Calculated properties

Within LAK + Landauer transport, the Ti impurity in a Σ13 [001](510) symmetric tilt boundary of BCC Mo (solute in place of Mo, solute density per area 3.95 nm⁻²) (remark: the same calculation in r2SCAN missed its lab check on pure metals' clean boundaries; may not be converged) is found to have a solute-induced increase in specific grain boundary resistance of 0.111 fΩ m², a Sharvin-corrected specific resistance of 0.736 fΩ m², a mean probability of electron backscattering at the interface of 46.8 % and an area-normalized Landauer conductance of 0.6357 ×10¹⁵ S/m². Al at the [1-10]-tilt Σ11 (113) symmetric grain boundary in fcc Cu (solute in place of Cu, solute density per area 1.18 nm⁻²) was studied in LAK + Landauer transport (remark: the same calculation in r2SCAN missed its lab check on pure metals' clean boundaries; may not be converged), where its solute-induced increase in specific grain boundary resistance equals 0.018 fΩ m², its Sharvin-corrected specific resistance equals 0.0850 fΩ m², its mean probability of electron backscattering at the interface equals 8.78 % and its area-normalized Landauer conductance equals 1.033 ×10¹⁵ S/m². interstitial oxygen at an asymmetric 86° grain boundary in hexagonal close-packed ruthenium, boundary planes (8 -9 1 5)/(4 -3 -1 -15) (site 1 of 143, sorted from most to least stable with an ML potential, 0.97 solute atoms nm⁻²) was studied in PBEsol + Landauer transport (remark: the same calculation in r2SCAN missed its lab check on pure metals' clean boundaries), where its solute-induced increase in specific grain boundary resistance equals 0.036 fΩ m², its Sharvin-corrected specific resistance equals 0.852 fΩ m², its mean reflection coefficient for electrons arriving from the (8 -9 1 5) grain equals 55.3 %, its mean reflection coefficient for electrons arriving from the (4 -3 -1 -15) grain equals 61.0 % and its area-normalized Landauer conductance equals 0.6829 ×10¹⁵ S/m². Within r2SCAN + Landauer transport, N impurity at the fcc Ir Σ9 (221)[1-10] symmetric tilt GB (interstitial impurity, 4.51 impurity atoms per nm²) (remark: this method missed its lab check on pure metals' clean boundaries; may not be converged) is found to have a solute-induced increase in specific grain boundary resistance of 0.099 fΩ m², a Sharvin-corrected specific resistance of 0.734 fΩ m², a mean probability of electron backscattering at the interface of 58.9 % and an area-normalized Landauer conductance of 0.8029 ×10¹⁵ S/m². Within PBEsol + Landauer transport, substitutional Co on Al sites at the Σ3 (111)[1-10] STGB in CsCl-structured RuAl (solute concentration per unit boundary area: 3.24 nm⁻²) (remark: the same calculation in r2SCAN missed its lab check on pure metals' clean boundaries; what a magnetic solute adds depends strongly on the functional; the functionals differ on the solute's moment; may not be converged) is found to have a solute-induced increase in specific grain boundary resistance of 0.45 fΩ m², a Sharvin-corrected specific resistance of 1.95 fΩ m², a mean probability of electron backscattering at the interface of 73.0 % and an area-normalized Landauer conductance of 0.3746 ×10¹⁵ S/m². Within LDA + Landauer transport, Co substituting for Al at the Σ5 (310)[001] symmetric tilt grain boundary in CsCl-type NiAl (1.29 solute atoms per nm²) (remark: the same calculation in r2SCAN missed its lab check on pure metals' clean boundaries; the functionals differ widely on the added resistance; what a magnetic solute adds depends strongly on the functional; may not be converged) is found to have a solute-induced increase in specific grain boundary resistance of 0.089 fΩ m², a Sharvin-corrected specific resistance of 0.639 fΩ m², a mean probability of electron backscattering at the interface of 39.2 % and an area-normalized Landauer conductance of 0.6136 ×10¹⁵ S/m². Within PBEsol + Landauer transport, interstitial O impurity at an asymmetric Σ27 grain boundary in fcc Rh, (1 -4 1)/(-11 -4 5), misorientation 35.4° (site 104 of 146, sorted from most to least stable with an ML potential, 1.09 solute atoms nm⁻²) (remark: the same calculation in r2SCAN missed its lab check on pure metals' clean boundaries) is found to have a solute-induced increase in specific grain boundary resistance of 0.050 fΩ m², a Sharvin-corrected specific resistance of 0.505 fΩ m², a mean reflection coefficient for electrons arriving from the (1 -4 1) grain of 54.3 %, a mean reflection coefficient for electrons arriving from the (-11 -4 5) grain of 54.0 % and an area-normalized Landauer conductance of 1.071 ×10¹⁵ S/m².